Relaxed structures from a DFT study of these cases:
- a 2-atom Mn cluster on bare TaC(100)
- a single Mn adatom on bare TaC(100)
- a 3-atom Mn cluster on bare TaC(100)
- a 4-atom Mn cluster on bare TaC(100)
- a 5-atom Mn cluster on bare TaC(100)
- a 6-atom Mn cluster on bare TaC(100)

They can include metastable forms and reference structures, such as a clean host or a free molecule. Learned potentials proposed many of the starting structures, and made any amorphous part.

A slab (C52Mn5Ta52, net moment 5 μB), relaxed in r2SCAN+rVV10 with the first 52 atoms held:
109
Lattice="11.3545 0 0 0 11.3545 0 0 0 25.2" pbc="T T F"
C 0 0 2
Ta 2.184 0.437 2
C 4.367 0.873 2
Ta 6.551 1.31 2
C 8.734 1.747 2
Ta 10.918 2.184 2
C 1.747 2.62 2
Ta 3.93 3.057 2
C 6.114 3.494 2
Ta 8.298 3.93 2
C 10.481 4.367 2
Ta 1.31 4.804 2
C 3.494 5.24 2
Ta 5.677 5.677 2
C 7.861 6.114 2
Ta 10.044 6.551 2
C 0.873 6.987 2
Ta 3.057 7.424 2
C 5.24 7.861 2
Ta 7.424 8.298 2
C 9.608 8.734 2
Ta 0.437 9.171 2
C 2.62 9.608 2
Ta 4.804 10.044 2
C 6.987 10.481 2
Ta 9.171 10.918 2
Ta 0 0 4.227
C 2.184 0.437 4.227
Ta 4.367 0.873 4.227
C 6.551 1.31 4.227
Ta 8.734 1.747 4.227
C 10.918 2.184 4.227
Ta 1.747 2.62 4.227
C 3.93 3.057 4.227
Ta 6.114 3.494 4.227
C 8.298 3.93 4.227
Ta 10.481 4.367 4.227
C 1.31 4.804 4.227
Ta 3.494 5.24 4.227
C 5.677 5.677 4.227
Ta 7.861 6.114 4.227
C 10.044 6.551 4.227
Ta 0.873 6.987 4.227
C 3.057 7.424 4.227
Ta 5.24 7.861 4.227
C 7.424 8.298 4.227
Ta 9.608 8.734 4.227
C 0.437 9.171 4.227
Ta 2.62 9.608 4.227
C 4.804 10.044 4.227
Ta 6.987 10.481 4.227
C 9.171 10.918 4.227
Ta 2.172 0.441 6.392
C 8.734 1.747 6.405
Ta 3.942 3.053 6.392
Ta 1.302 4.794 6.399
Ta 5.686 5.671 6.396
Ta 10.042 6.541 6.391
Ta 3.057 7.424 6.39
Ta 7.427 8.307 6.391
Ta 0.428 9.177 6.396
Ta 4.812 10.054 6.399
C 4.364 0.874 6.499
Ta 6.568 1.317 6.489
Ta 10.901 2.177 6.49
C 1.75 2.62 6.499
C 6.113 3.497 6.487
Ta 8.304 3.916 6.483
C 10.485 4.367 6.487
C 3.495 5.24 6.471
C 7.862 6.117 6.495
C 0.874 6.985 6.47
C 5.24 7.863 6.47
C 9.607 8.731 6.495
C 2.619 9.608 6.471
C 6.983 10.481 6.487
Ta 9.165 10.932 6.483
C 0.001 11.351 6.487
Ta 8.734 1.747 8.529
Ta 3.48 5.254 8.541
Ta 0.887 7 8.541
Ta 5.227 7.848 8.541
Ta 2.634 9.594 8.541
Ta 4.338 0.862 8.579
Ta 1.776 2.632 8.579
Ta 6.051 3.533 8.611
Ta 10.527 4.424 8.611
Ta 7.848 6.145 8.577
Ta 9.62 8.703 8.577
Ta 6.941 10.424 8.611
Ta 0.063 11.316 8.611
C 2.192 0.43 8.732
C 6.537 1.312 8.707
C 10.931 2.182 8.707
C 3.922 3.064 8.732
C 8.298 3.948 8.681
C 1.32 4.811 8.727
C 5.669 5.686 8.727
C 10.052 6.557 8.732
C 3.057 7.424 8.713
C 7.417 8.291 8.732
C 0.445 9.162 8.727
C 4.794 10.037 8.727
C 9.17 10.9 8.681
Mn 8.345 3.692 10.638
Mn 9.124 11.156 10.638
Mn 6.949 1.39 10.668
Mn 10.519 2.104 10.667
Mn 8.734 1.747 12.549

A slab (C52Mn5Ta52, net moment 3 μB), relaxed in r2SCAN+rVV10 with the first 52 atoms held:
109
Lattice="11.3545 0 0 0 11.3545 0 0 0 25.2" pbc="T T F"
C 0 0 2
Ta 2.184 0.437 2
C 4.367 0.873 2
Ta 6.551 1.31 2
C 8.734 1.747 2
Ta 10.918 2.184 2
C 1.747 2.62 2
Ta 3.93 3.057 2
C 6.114 3.494 2
Ta 8.298 3.93 2
C 10.481 4.367 2
Ta 1.31 4.804 2
C 3.494 5.24 2
Ta 5.677 5.677 2
C 7.861 6.114 2
Ta 10.044 6.551 2
C 0.873 6.987 2
Ta 3.057 7.424 2
C 5.24 7.861 2
Ta 7.424 8.298 2
C 9.608 8.734 2
Ta 0.437 9.171 2
C 2.62 9.608 2
Ta 4.804 10.044 2
C 6.987 10.481 2
Ta 9.171 10.918 2
Ta 0 0 4.227
C 2.184 0.437 4.227
Ta 4.367 0.873 4.227
C 6.551 1.31 4.227
Ta 8.734 1.747 4.227
C 10.918 2.184 4.227
Ta 1.747 2.62 4.227
C 3.93 3.057 4.227
Ta 6.114 3.494 4.227
C 8.298 3.93 4.227
Ta 10.481 4.367 4.227
C 1.31 4.804 4.227
Ta 3.494 5.24 4.227
C 5.677 5.677 4.227
Ta 7.861 6.114 4.227
C 10.044 6.551 4.227
Ta 0.873 6.987 4.227
C 3.057 7.424 4.227
Ta 5.24 7.861 4.227
C 7.424 8.298 4.227
Ta 9.608 8.734 4.227
C 0.437 9.171 4.227
Ta 2.62 9.608 4.227
C 4.804 10.044 4.227
Ta 6.987 10.481 4.227
C 9.171 10.918 4.227
Ta 6.563 1.308 6.395
Ta 3.92 3.048 6.401
Ta 8.306 3.924 6.396
Ta 1.307 4.794 6.389
Ta 5.679 5.677 6.391
Ta 10.045 6.561 6.395
Ta 3.049 7.434 6.4
Ta 7.431 8.306 6.398
Ta 4.794 10.048 6.392
C 0 11.353 6.414
Ta 2.165 0.425 6.486
C 4.37 0.873 6.497
C 8.734 1.75 6.486
Ta 10.925 2.164 6.487
C 1.75 2.62 6.486
C 6.114 3.492 6.469
C 10.482 4.369 6.492
C 3.493 5.239 6.469
C 7.86 6.116 6.469
C 0.872 6.985 6.493
C 5.24 7.861 6.47
C 9.604 8.734 6.49
Ta 0.43 9.189 6.471
C 2.621 9.605 6.489
C 6.985 10.482 6.497
Ta 9.191 10.92 6.486
Ta 6.099 3.505 8.54
Ta 3.507 5.252 8.539
Ta 7.848 6.102 8.54
Ta 5.25 7.848 8.54
Ta 0.001 11.347 8.549
Ta 4.397 0.884 8.576
Ta 8.675 1.787 8.611
Ta 1.788 2.677 8.611
Ta 10.469 4.398 8.571
Ta 0.885 6.96 8.571
Ta 9.568 8.683 8.63
C 0.437 9.15 8.641
Ta 2.675 9.575 8.628
Ta 6.961 10.469 8.575
C 2.2 0.435 8.686
C 6.541 1.319 8.732
C 10.918 2.2 8.687
C 3.941 3.066 8.726
C 8.29 3.939 8.729
C 1.317 4.809 8.733
C 5.677 5.679 8.715
C 10.037 6.544 8.73
C 3.065 7.416 8.725
C 7.415 8.291 8.726
C 4.811 10.039 8.734
C 9.155 10.917 8.687
Mn 0.399 9.346 10.638
Mn 1.818 0.414 10.664
Mn 10.963 1.959 10.681
Mn 9.519 11.039 10.662
Mn 0.035 11.183 12.459

A slab (C52Mn5Ta52, net moment 3.7 μB), relaxed in RPBE with the first 52 atoms held:
109
Lattice="11.3545 0 0 0 11.3545 0 0 0 25.2" pbc="T T F"
C 0 0 2
Ta 2.184 0.437 2
C 4.367 0.873 2
Ta 6.551 1.31 2
C 8.734 1.747 2
Ta 10.918 2.184 2
C 1.747 2.62 2
Ta 3.93 3.057 2
C 6.114 3.494 2
Ta 8.298 3.93 2
C 10.481 4.367 2
Ta 1.31 4.804 2
C 3.494 5.24 2
Ta 5.677 5.677 2
C 7.861 6.114 2
Ta 10.044 6.551 2
C 0.873 6.987 2
Ta 3.057 7.424 2
C 5.24 7.861 2
Ta 7.424 8.298 2
C 9.608 8.734 2
Ta 0.437 9.171 2
C 2.62 9.608 2
Ta 4.804 10.044 2
C 6.987 10.481 2
Ta 9.171 10.918 2
Ta 0 0 4.227
C 2.184 0.437 4.227
Ta 4.367 0.873 4.227
C 6.551 1.31 4.227
Ta 8.734 1.747 4.227
C 10.918 2.184 4.227
Ta 1.747 2.62 4.227
C 3.93 3.057 4.227
Ta 6.114 3.494 4.227
C 8.298 3.93 4.227
Ta 10.481 4.367 4.227
C 1.31 4.804 4.227
Ta 3.494 5.24 4.227
C 5.677 5.677 4.227
Ta 7.861 6.114 4.227
C 10.044 6.551 4.227
Ta 0.873 6.987 4.227
C 3.057 7.424 4.227
Ta 5.24 7.861 4.227
C 7.424 8.298 4.227
Ta 9.608 8.734 4.227
C 0.437 9.171 4.227
Ta 2.62 9.608 4.227
C 4.804 10.044 4.227
Ta 6.987 10.481 4.227
C 9.171 10.918 4.227
Ta 2.165 0.442 6.432
Ta 6.564 1.312 6.431
Ta 3.923 3.059 6.423
C 10.479 4.365 6.436
Ta 5.686 5.679 6.422
Ta 3.047 7.413 6.425
Ta 7.439 8.3 6.433
Ta 0.424 9.166 6.441
Ta 4.809 10.044 6.416
C 4.367 0.872 6.494
C 8.731 1.749 6.484
Ta 10.908 2.181 6.51
C 1.751 2.614 6.515
C 6.112 3.497 6.513
Ta 8.315 3.932 6.514
Ta 1.292 4.793 6.511
C 3.494 5.239 6.521
C 7.856 6.121 6.518
Ta 10.048 6.547 6.513
C 0.878 6.988 6.516
C 5.243 7.862 6.496
C 9.609 8.739 6.542
C 2.62 9.602 6.494
C 6.987 10.484 6.515
Ta 9.188 10.938 6.515
C 0.003 11.352 6.506
Ta 4.376 0.86 8.591
Ta 6.069 3.488 8.614
Ta 10.481 4.38 8.594
Ta 3.522 5.255 8.621
Ta 5.229 7.869 8.594
Ta 2.643 9.608 8.592
Ta 6.949 10.467 8.623
Ta 8.65 1.741 8.668
C 10.924 2.174 8.679
Ta 1.824 2.583 8.667
Ta 7.796 6.145 8.668
C 10.041 6.569 8.746
Ta 0.92 7.034 8.666
Ta 9.601 8.736 8.675
Ta 0.067 11.316 8.674
C 2.199 0.426 8.806
C 6.525 1.314 8.79
C 3.937 3.052 8.801
C 8.274 3.936 8.813
C 1.328 4.797 8.81
C 5.668 5.684 8.807
C 3.068 7.425 8.798
C 7.411 8.303 8.798
C 0.456 9.168 8.805
C 4.804 10.043 8.789
C 9.161 10.915 8.803
Mn 10.806 2.354 10.568
Mn 8.896 3.943 10.733
Mn 0.735 4.583 10.726
Mn 10.094 6.243 10.707
Mn 9.451 0.026 10.753

A slab (C52Mn5Ta52, net moment 3 μB), relaxed in PBEsol with the first 52 atoms held:
109
Lattice="11.3545 0 0 0 11.3545 0 0 0 25.2" pbc="T T F"
C 0 0 2
Ta 2.184 0.437 2
C 4.367 0.873 2
Ta 6.551 1.31 2
C 8.734 1.747 2
Ta 10.918 2.184 2
C 1.747 2.62 2
Ta 3.93 3.057 2
C 6.114 3.494 2
Ta 8.298 3.93 2
C 10.481 4.367 2
Ta 1.31 4.804 2
C 3.494 5.24 2
Ta 5.677 5.677 2
C 7.861 6.114 2
Ta 10.044 6.551 2
C 0.873 6.987 2
Ta 3.057 7.424 2
C 5.24 7.861 2
Ta 7.424 8.298 2
C 9.608 8.734 2
Ta 0.437 9.171 2
C 2.62 9.608 2
Ta 4.804 10.044 2
C 6.987 10.481 2
Ta 9.171 10.918 2
Ta 0 0 4.227
C 2.184 0.437 4.227
Ta 4.367 0.873 4.227
C 6.551 1.31 4.227
Ta 8.734 1.747 4.227
C 10.918 2.184 4.227
Ta 1.747 2.62 4.227
C 3.93 3.057 4.227
Ta 6.114 3.494 4.227
C 8.298 3.93 4.227
Ta 10.481 4.367 4.227
C 1.31 4.804 4.227
Ta 3.494 5.24 4.227
C 5.677 5.677 4.227
Ta 7.861 6.114 4.227
C 10.044 6.551 4.227
Ta 0.873 6.987 4.227
C 3.057 7.424 4.227
Ta 5.24 7.861 4.227
C 7.424 8.298 4.227
Ta 9.608 8.734 4.227
C 0.437 9.171 4.227
Ta 2.62 9.608 4.227
C 4.804 10.044 4.227
Ta 6.987 10.481 4.227
C 9.171 10.918 4.227
Ta 2.168 0.439 6.388
C 4.366 0.872 6.449
Ta 6.56 1.313 6.39
C 8.727 1.748 6.438
Ta 3.925 3.06 6.386
C 10.479 4.366 6.374
Ta 5.684 5.679 6.388
Ta 3.049 7.412 6.389
Ta 7.438 8.3 6.394
Ta 0.427 9.169 6.397
Ta 4.808 10.044 6.38
Ta 10.907 2.174 6.45
C 1.754 2.611 6.467
C 6.109 3.496 6.465
Ta 8.306 3.935 6.454
Ta 1.299 4.795 6.453
C 3.495 5.239 6.471
C 7.856 6.125 6.474
Ta 10.049 6.549 6.457
C 0.879 6.99 6.472
C 5.245 7.863 6.453
C 9.61 8.741 6.495
C 2.62 9.601 6.452
C 6.987 10.484 6.467
Ta 9.187 10.937 6.469
C 0.004 11.35 6.465
Ta 4.378 0.86 8.515
Ta 6.062 3.488 8.534
Ta 10.489 4.37 8.489
Ta 3.526 5.256 8.54
Ta 5.229 7.869 8.519
Ta 2.644 9.608 8.518
Ta 6.949 10.465 8.54
Ta 8.637 1.733 8.58
C 10.922 2.173 8.592
Ta 1.829 2.578 8.579
Ta 7.796 6.153 8.584
Ta 0.919 7.038 8.582
Ta 9.603 8.748 8.582
Ta 0.075 11.314 8.591
C 2.2 0.428 8.714
C 6.523 1.314 8.699
C 3.935 3.052 8.711
C 8.274 3.933 8.702
C 1.33 4.791 8.716
C 5.672 5.683 8.719
C 10.042 6.567 8.684
C 3.066 7.423 8.708
C 7.416 8.304 8.712
C 0.457 9.166 8.72
C 4.806 10.043 8.697
C 9.161 10.92 8.738
Mn 10.732 2.516 10.378
Mn 8.943 3.926 10.5
Mn 0.685 4.546 10.53
Mn 10.116 6.015 10.512
Mn 9.55 0.168 10.589

A slab (C52Mn5Ta52, net moment 4.7 μB), relaxed in RPBE with the first 52 atoms held:
109
Lattice="11.3545 0 0 0 11.3545 0 0 0 25.2" pbc="T T F"
C 0 0 2
Ta 2.184 0.437 2
C 4.367 0.873 2
Ta 6.551 1.31 2
C 8.734 1.747 2
Ta 10.918 2.184 2
C 1.747 2.62 2
Ta 3.93 3.057 2
C 6.114 3.494 2
Ta 8.298 3.93 2
C 10.481 4.367 2
Ta 1.31 4.804 2
C 3.494 5.24 2
Ta 5.677 5.677 2
C 7.861 6.114 2
Ta 10.044 6.551 2
C 0.873 6.987 2
Ta 3.057 7.424 2
C 5.24 7.861 2
Ta 7.424 8.298 2
C 9.608 8.734 2
Ta 0.437 9.171 2
C 2.62 9.608 2
Ta 4.804 10.044 2
C 6.987 10.481 2
Ta 9.171 10.918 2
Ta 0 0 4.227
C 2.184 0.437 4.227
Ta 4.367 0.873 4.227
C 6.551 1.31 4.227
Ta 8.734 1.747 4.227
C 10.918 2.184 4.227
Ta 1.747 2.62 4.227
C 3.93 3.057 4.227
Ta 6.114 3.494 4.227
C 8.298 3.93 4.227
Ta 10.481 4.367 4.227
C 1.31 4.804 4.227
Ta 3.494 5.24 4.227
C 5.677 5.677 4.227
Ta 7.861 6.114 4.227
C 10.044 6.551 4.227
Ta 0.873 6.987 4.227
C 3.057 7.424 4.227
Ta 5.24 7.861 4.227
C 7.424 8.298 4.227
Ta 9.608 8.734 4.227
C 0.437 9.171 4.227
Ta 2.62 9.608 4.227
C 4.804 10.044 4.227
Ta 6.987 10.481 4.227
C 9.171 10.918 4.227
Ta 2.174 0.44 6.425
C 8.734 1.747 6.431
Ta 3.94 3.054 6.425
Ta 1.304 4.795 6.433
Ta 5.686 5.672 6.43
Ta 10.042 6.541 6.425
Ta 3.057 7.424 6.423
Ta 7.427 8.307 6.425
Ta 0.428 9.176 6.43
Ta 4.81 10.053 6.433
C 4.362 0.874 6.526
Ta 6.56 1.315 6.521
Ta 10.909 2.178 6.521
C 1.752 2.62 6.526
C 6.111 3.498 6.514
Ta 8.303 3.921 6.514
C 10.486 4.369 6.514
C 3.495 5.24 6.497
C 7.861 6.118 6.523
C 0.874 6.985 6.496
C 5.24 7.863 6.496
C 9.607 8.73 6.522
C 2.619 9.608 6.497
C 6.982 10.479 6.514
Ta 9.166 10.927 6.514
C 0.003 11.35 6.514
Ta 4.336 0.862 8.633
Ta 8.734 1.747 8.574
Ta 1.778 2.632 8.633
Ta 3.481 5.254 8.596
Ta 7.848 6.147 8.633
Ta 0.887 6.999 8.596
Ta 5.227 7.849 8.596
Ta 9.62 8.701 8.633
Ta 2.632 9.594 8.596
Ta 6.05 3.531 8.67
C 8.298 3.948 8.745
Ta 10.531 4.421 8.67
Ta 6.938 10.427 8.67
C 9.171 10.9 8.745
Ta 0.063 11.317 8.67
C 2.191 0.431 8.805
C 6.536 1.312 8.775
C 10.932 2.182 8.775
C 3.923 3.063 8.805
C 1.322 4.81 8.802
C 5.67 5.687 8.799
C 10.051 6.555 8.802
C 3.057 7.424 8.78
C 7.417 8.293 8.802
C 0.444 9.161 8.799
C 4.792 10.038 8.802
Mn 7.051 1.411 10.697
Mn 10.418 2.083 10.697
Mn 8.358 3.624 10.661
Mn 9.11 11.224 10.661
Mn 8.734 1.747 12.611

A slab (C52Mn5Ta52, net moment 4.4 μB), relaxed in PBEsol with the first 52 atoms held:
109
Lattice="11.3545 0 0 0 11.3545 0 0 0 25.2" pbc="T T F"
C 0 0 2
Ta 2.184 0.437 2
C 4.367 0.873 2
Ta 6.551 1.31 2
C 8.734 1.747 2
Ta 10.918 2.184 2
C 1.747 2.62 2
Ta 3.93 3.057 2
C 6.114 3.494 2
Ta 8.298 3.93 2
C 10.481 4.367 2
Ta 1.31 4.804 2
C 3.494 5.24 2
Ta 5.677 5.677 2
C 7.861 6.114 2
Ta 10.044 6.551 2
C 0.873 6.987 2
Ta 3.057 7.424 2
C 5.24 7.861 2
Ta 7.424 8.298 2
C 9.608 8.734 2
Ta 0.437 9.171 2
C 2.62 9.608 2
Ta 4.804 10.044 2
C 6.987 10.481 2
Ta 9.171 10.918 2
Ta 0 0 4.227
C 2.184 0.437 4.227
Ta 4.367 0.873 4.227
C 6.551 1.31 4.227
Ta 8.734 1.747 4.227
C 10.918 2.184 4.227
Ta 1.747 2.62 4.227
C 3.93 3.057 4.227
Ta 6.114 3.494 4.227
C 8.298 3.93 4.227
Ta 10.481 4.367 4.227
C 1.31 4.804 4.227
Ta 3.494 5.24 4.227
C 5.677 5.677 4.227
Ta 7.861 6.114 4.227
C 10.044 6.551 4.227
Ta 0.873 6.987 4.227
C 3.057 7.424 4.227
Ta 5.24 7.861 4.227
C 7.424 8.298 4.227
Ta 9.608 8.734 4.227
C 0.437 9.171 4.227
Ta 2.62 9.608 4.227
C 4.804 10.044 4.227
Ta 6.987 10.481 4.227
C 9.171 10.918 4.227
Ta 2.176 0.44 6.39
C 8.734 1.747 6.373
Ta 3.938 3.054 6.39
Ta 1.304 4.796 6.393
Ta 5.687 5.671 6.392
Ta 10.041 6.542 6.391
Ta 3.057 7.424 6.386
Ta 7.427 8.306 6.391
Ta 0.427 9.177 6.392
Ta 4.81 10.053 6.394
C 4.361 0.873 6.477
Ta 6.552 1.315 6.462
Ta 10.917 2.179 6.462
C 1.753 2.62 6.477
C 6.11 3.5 6.468
Ta 8.303 3.924 6.455
C 10.488 4.37 6.468
C 3.497 5.241 6.454
C 7.862 6.119 6.474
C 0.874 6.985 6.453
C 5.24 7.864 6.453
C 9.607 8.729 6.474
C 2.617 9.607 6.454
C 6.981 10.478 6.468
Ta 9.166 10.924 6.455
C 0.004 11.348 6.468
Ta 8.734 1.747 8.482
Ta 3.482 5.254 8.521
Ta 0.886 6.999 8.521
Ta 5.228 7.849 8.521
Ta 2.632 9.594 8.521
Ta 4.331 0.86 8.552
Ta 1.783 2.634 8.552
Ta 6.048 3.529 8.587
Ta 10.533 4.421 8.588
Ta 7.848 6.151 8.551
Ta 9.621 8.697 8.551
Ta 6.935 10.427 8.588
Ta 0.066 11.319 8.587
C 2.189 0.431 8.714
C 6.533 1.31 8.68
C 10.936 2.183 8.68
C 3.925 3.062 8.714
C 8.297 3.949 8.656
C 1.32 4.81 8.712
C 5.671 5.684 8.707
C 10.051 6.554 8.712
C 3.057 7.424 8.689
C 7.418 8.294 8.712
C 0.443 9.164 8.707
C 4.793 10.038 8.712
C 9.171 10.9 8.656
Mn 9.084 0 10.475
Mn 7.136 1.428 10.51
Mn 10.332 2.066 10.51
Mn 8.384 3.493 10.475
Mn 8.734 1.747 12.356

A slab (C52Mn6Ta52), relaxed in r2SCAN+rVV10 with the first 52 atoms held:
110
Lattice="11.3545 0 0 0 11.3545 0 0 0 25.2" pbc="T T F"
C 0 0 2
Ta 2.184 0.437 2
C 4.367 0.873 2
Ta 6.551 1.31 2
C 8.734 1.747 2
Ta 10.918 2.184 2
C 1.747 2.62 2
Ta 3.93 3.057 2
C 6.114 3.494 2
Ta 8.298 3.93 2
C 10.481 4.367 2
Ta 1.31 4.804 2
C 3.494 5.24 2
Ta 5.677 5.677 2
C 7.861 6.114 2
Ta 10.044 6.551 2
C 0.873 6.987 2
Ta 3.057 7.424 2
C 5.24 7.861 2
Ta 7.424 8.298 2
C 9.608 8.734 2
Ta 0.437 9.171 2
C 2.62 9.608 2
Ta 4.804 10.044 2
C 6.987 10.481 2
Ta 9.171 10.918 2
Ta 0 0 4.227
C 2.184 0.437 4.227
Ta 4.367 0.873 4.227
C 6.551 1.31 4.227
Ta 8.734 1.747 4.227
C 10.918 2.184 4.227
Ta 1.747 2.62 4.227
C 3.93 3.057 4.227
Ta 6.114 3.494 4.227
C 8.298 3.93 4.227
Ta 10.481 4.367 4.227
C 1.31 4.804 4.227
Ta 3.494 5.24 4.227
C 5.677 5.677 4.227
Ta 7.861 6.114 4.227
C 10.044 6.551 4.227
Ta 0.873 6.987 4.227
C 3.057 7.424 4.227
Ta 5.24 7.861 4.227
C 7.424 8.298 4.227
Ta 9.608 8.734 4.227
C 0.437 9.171 4.227
Ta 2.62 9.608 4.227
C 4.804 10.044 4.227
Ta 6.987 10.481 4.227
C 9.171 10.918 4.227
Ta 2.184 0.42 6.397
Ta 6.556 1.299 6.396
Ta 10.918 2.177 6.389
Ta 3.93 3.053 6.379
Ta 8.303 3.939 6.389
Ta 1.297 4.814 6.393
Ta 5.683 5.693 6.395
Ta 3.055 7.438 6.401
C 9.604 8.735 6.41
C 0.007 0.002 6.484
C 4.37 0.874 6.485
C 8.738 1.749 6.486
C 1.748 2.618 6.466
C 6.115 3.494 6.466
C 10.479 4.367 6.492
C 3.488 5.242 6.464
C 7.856 6.113 6.484
Ta 10.038 6.567 6.474
C 0.875 6.985 6.484
C 5.237 7.857 6.47
Ta 7.416 8.304 6.466
Ta 0.435 9.168 6.47
C 2.622 9.606 6.506
Ta 4.815 10.023 6.47
C 6.991 10.486 6.461
Ta 9.177 10.902 6.471
Ta 1.754 2.63 8.532
Ta 6.107 3.484 8.531
Ta 3.496 5.22 8.528
Ta 9.6 8.734 8.527
Ta 0.03 0.058 8.599
Ta 4.356 0.906 8.558
Ta 8.729 1.783 8.562
Ta 10.493 4.344 8.569
Ta 7.831 6.053 8.598
Ta 0.921 6.948 8.603
Ta 5.214 7.797 8.598
C 7.417 8.29 8.643
Ta 2.634 9.613 8.615
Ta 6.97 10.544 8.593
C 2.186 0.453 8.708
C 6.55 1.331 8.706
C 10.927 2.196 8.717
C 3.93 3.054 8.704
C 8.292 3.921 8.716
C 1.317 4.795 8.709
C 5.67 5.659 8.717
C 10.037 6.538 8.695
C 3.058 7.397 8.708
C 0.457 9.175 8.681
C 4.799 10.062 8.712
C 9.17 10.937 8.704
Mn 7.511 8.416 10.617
Mn 9.939 6.956 10.665
Mn 0.225 9.135 10.657
Mn 5.11 9.726 10.733
Mn 9.24 10.512 10.681
Mn 9.537 8.7 12.514

A slab (C52Mn6Ta52), relaxed in r2SCAN+rVV10 with the first 52 atoms held:
110
Lattice="11.3545 0 0 0 11.3545 0 0 0 25.2" pbc="T T F"
C 0 0 2
Ta 2.184 0.437 2
C 4.367 0.873 2
Ta 6.551 1.31 2
C 8.734 1.747 2
Ta 10.918 2.184 2
C 1.747 2.62 2
Ta 3.93 3.057 2
C 6.114 3.494 2
Ta 8.298 3.93 2
C 10.481 4.367 2
Ta 1.31 4.804 2
C 3.494 5.24 2
Ta 5.677 5.677 2
C 7.861 6.114 2
Ta 10.044 6.551 2
C 0.873 6.987 2
Ta 3.057 7.424 2
C 5.24 7.861 2
Ta 7.424 8.298 2
C 9.608 8.734 2
Ta 0.437 9.171 2
C 2.62 9.608 2
Ta 4.804 10.044 2
C 6.987 10.481 2
Ta 9.171 10.918 2
Ta 0 0 4.227
C 2.184 0.437 4.227
Ta 4.367 0.873 4.227
C 6.551 1.31 4.227
Ta 8.734 1.747 4.227
C 10.918 2.184 4.227
Ta 1.747 2.62 4.227
C 3.93 3.057 4.227
Ta 6.114 3.494 4.227
C 8.298 3.93 4.227
Ta 10.481 4.367 4.227
C 1.31 4.804 4.227
Ta 3.494 5.24 4.227
C 5.677 5.677 4.227
Ta 7.861 6.114 4.227
C 10.044 6.551 4.227
Ta 0.873 6.987 4.227
C 3.057 7.424 4.227
Ta 5.24 7.861 4.227
C 7.424 8.298 4.227
Ta 9.608 8.734 4.227
C 0.437 9.171 4.227
Ta 2.62 9.608 4.227
C 4.804 10.044 4.227
Ta 6.987 10.481 4.227
C 9.171 10.918 4.227
Ta 6.545 1.303 6.387
Ta 10.929 2.165 6.394
Ta 3.93 3.057 6.4
Ta 8.286 3.949 6.395
Ta 1.316 4.811 6.387
Ta 10.035 6.566 6.402
C 5.237 7.863 6.43
C 2.624 9.605 6.43
Ta 9.18 10.903 6.402
C 0.003 0 6.49
Ta 2.191 0.422 6.474
C 4.372 0.878 6.488
C 8.738 1.747 6.47
C 1.748 2.622 6.497
C 6.113 3.492 6.497
C 10.477 4.367 6.47
C 3.488 5.236 6.488
Ta 5.67 5.691 6.474
C 7.858 6.114 6.49
C 0.867 6.984 6.487
Ta 3.055 7.425 6.463
Ta 7.421 8.293 6.475
C 9.608 8.734 6.514
Ta 0.44 9.176 6.475
Ta 4.805 10.043 6.464
C 6.994 10.484 6.487
Ta 8.737 1.762 8.539
Ta 10.478 4.351 8.539
Ta 11.323 0.027 8.624
Ta 4.393 0.912 8.617
Ta 1.738 2.631 8.578
Ta 6.123 3.483 8.579
Ta 3.468 5.202 8.616
Ta 7.892 6.087 8.624
Ta 0.846 6.937 8.609
C 3.049 7.417 8.648
Ta 5.242 7.866 8.559
Ta 9.608 8.734 8.624
Ta 2.619 9.602 8.559
C 4.811 10.051 8.648
Ta 7.015 10.532 8.609
C 2.193 0.446 8.686
C 6.562 1.325 8.73
C 10.911 2.187 8.72
C 3.93 3.057 8.726
C 8.304 3.927 8.72
C 1.299 4.789 8.73
C 5.668 5.668 8.686
C 10.043 6.534 8.724
C 7.432 8.306 8.686
C 0.429 9.162 8.685
C 9.172 10.935 8.724
Mn 2.297 0.114 10.725
Mn 5.564 5.999 10.725
Mn 3.136 7.559 10.686
Mn 7.141 8.286 10.727
Mn 0.718 9.182 10.727
Mn 4.726 9.91 10.685
